First-principles data

[PBE] Mo2N in #194, neutral interstitial Mo, 24-atom supercell: maximum host-atom displacement Δr_max = 0.737 Å
[PBEsol] HfTa4C5 in C2/m, neutral O interstitial, 30-atom cell: maximum host-atom displacement Δr_max = 0.332 Å
[PBE+D3(BJ)] Te-I, neutral interstitial Te, 27-atom supercell: maximum host-atom displacement Δr_max = 0.987 Å
[PBE] CuS2 in Pa-3, neutral S vacancy, 24-atom cell: maximum host-atom displacement Δr_max = 0.142 Å
[PBEsol] LiCoPO4 in #82, neutral interstitial P, 35-atom supercell: maximum host-atom displacement Δr_max = 1.604 Å
[PBEsol] BaIn4 in #139, neutral interstitial In, 25-atom supercell: maximum host-atom displacement Δr_max = 1.115 Å
[PBE] lacunar spinel GaNb4Se8, neutral interstitial Ga, 26-atom supercell: maximum host-atom displacement Δr_max = 0.287 Å
[r2SCAN] TaWN2 in #25, neutral H in an interstitial position, 32-atom supercell: maximum host-atom displacement Δr_max = 0.106 Å
[PBEsol] α-cristobalite SiO2 in #92, neutral Cu in an interstitial position, 24-atom supercell: maximum host-atom displacement Δr_max = 0.046 Å
[PBE] Li2CdMn3O8 in R-3m, neutral Mn interstitial, 28-atom cell: maximum host-atom displacement Δr_max = 1.181 Å
[PBE] InAlPAs in #160, neutral O in an interstitial position, 28-atom supercell: maximum host-atom displacement Δr_max = 0.463 Å
[r2SCAN] Ga6NP2As3 in #8, neutral vacancy on the Ga sublattice (site 2 of 6), 36-atom supercell: maximum host-atom displacement Δr_max = 0.368 Å
[r2SCAN] schafarzikite-type ZnSb2O4, neutral Li in an interstitial position, 28-atom supercell: maximum host-atom displacement Δr_max = 0.684 Å
[PBE] GeSi5N8 in I-4, neutral N interstitial, 28-atom cell: maximum host-atom displacement Δr_max = 0.643 Å
[PBEsol] cubic AlN in #216, neutral interstitial N, 54-atom supercell: maximum host-atom displacement Δr_max = 0.562 Å
[PBE] WMoN2 in P3m1, neutral B interstitial, 36-atom cell: maximum host-atom displacement Δr_max = 1.109 Å